Computed values

Q: What does r²SCAN give for OsRh2Na5O8 in C2/m?
A: The maximum local moment m_max is 1.35 μB, the saturation magnetization is 0.00 T and the lowest energy among non-FM spin configurations, referenced to FM is -28 meV per magnetic atom.

Q: What does r2SCAN+U+rVV10 give for MnNaBr3 in R3c?
A: The maximum local moment m_max is 4.54 μB, the saturation magnetization is 0.00 T and the lowest energy among non-FM spin configurations, referenced to FM is -23 meV per magnetic atom.